First-principles data

cubic Rb2Sn2O3(301) surface in I213
functional: r²SCAN
remark: may be polar
surface energy σ: 0.55 J/m^2

monoclinic NaSr23MnW7N32(110) surface in Cm, spin-unpolarized
functional: r²SCAN
remark: perhaps lowered by a distortion
surface energy σ: 0.94 J/m^2

cubic Ba2GaNbO6(211) surface in Fm-3m
functional: r²SCAN
surface energy σ: 1.17 J/m^2

NaPb2BiS4 in P2/m, (100) surface
functional: r2SCAN+rVV10
surface energy σ: 0.49 J/m^2

monoclinic Hf3SnO8(11-1) surface in P2
functional: r²SCAN
surface energy σ: 1.53 J/m^2

trigonal ZrSe2 (zirconium diselenide) in P-3m1, (0001) face
functional: r²SCAN
surface energy σ: 0.04 J/m^2

cubic ThRuTe(331) surface in F-43m
functional: r²SCAN
remark: may be polar
surface energy σ: 0.95 J/m^2

filled skutterudite KRu4Sb12(100) surface
functional: r²SCAN
surface energy σ: 0.75 J/m^2

orthorhombic Zr5Pt2In4(120) surface in Pbam
functional: r²SCAN
surface energy σ: 1.52 J/m^2

monoclinic Li3Ca2PN4(011) surface in P21/m
functional: r²SCAN
surface energy σ: 1.12 J/m^2

tetragonal RuInGa2(112) surface in P42/mnm
functional: r2SCAN+rVV10
surface energy σ: 1.44 J/m^2

V2Si4O13 in P1, (01-1) surface
functional: r²SCAN
remark: may be polar
surface energy σ: 1.37 J/m^2

trigonal Cs2Cu3Au3S4(01-13) surface in P-3m1
functional: r2SCAN+rVV10
remark: may be polar
surface energy σ: 0.53 J/m^2

Ca6GeO8 in Fm-3m, (311) surface
functional: r²SCAN
surface energy σ: 1.31 J/m^2

Mg3Pt3Au2B in C2/m, (10-1) surface
functional: r²SCAN
surface energy σ: 1.07 J/m^2

tetragonal Ba3Sc2O6(001) surface in I4/mmm
functional: r²SCAN
surface energy σ: 0.56 J/m^2

orthorhombic CaO3(100) surface in Aea2
functional: r2SCAN+rVV10
surface energy σ: 0.78 J/m^2

tetragonal NaGa3Ge(100) surface in P4/mmm
functional: r²SCAN
surface energy σ: 0.54 J/m^2

tetragonal TiMo2Au(201) surface in P42/mmc
functional: r²SCAN
surface energy σ: 2.44 J/m^2

tetragonal Li3IrPd4Cd4In4(101) surface in P4/mmm
functional: r2SCAN+rVV10
surface energy σ: 1.21 J/m^2

tetragonal MgFeIr(001) surface in P4/nmm
functional: r²SCAN
surface energy σ: 0.61 J/m^2

cubic Ti2FeCo(111) surface in Fm-3m
functional: r²SCAN
surface energy σ: 2.65 J/m^2

monoclinic Ag2Mg7SnTe10(201) surface in P2
functional: r2SCAN+rVV10
surface energy σ: 0.49 J/m^2

tetragonal Fe5Co4(109) surface in I4/mmm
functional: r²SCAN
surface energy σ: 2.67 J/m^2

CaCl2 in Pa-3, (100) surface
functional: r2SCAN+rVV10
remark: perhaps lowered by a distortion
surface energy σ: 0.41 J/m^2

SnV2I6 in P-31m, (0001) surface
functional: r2SCAN+rVV10
remark: may be polar
surface energy σ: 0.35 J/m^2

trigonal LaAcO3(11-22) surface in P3m1
functional: r2SCAN+rVV10
surface energy σ: 1.18 J/m^2

NiIrP6 in Pmmn, (001) surface
functional: r²SCAN
surface energy σ: 1.01 J/m^2

monoclinic Lu4Al2O9 (LuAM) in P21/c, (11-1) face
functional: r²SCAN
surface energy σ: 1.43 J/m^2

triclinic Si(HPO4)2(001) surface in P1
functional: r2SCAN+rVV10
surface energy σ: 0.31 J/m^2

orthorhombic Pt4InGe3(130) surface in Cmc21
functional: r²SCAN
surface energy σ: 1.30 J/m^2

monoclinic ScHf3C4(001) surface in P2/m
functional: r²SCAN
surface energy σ: 1.59 J/m^2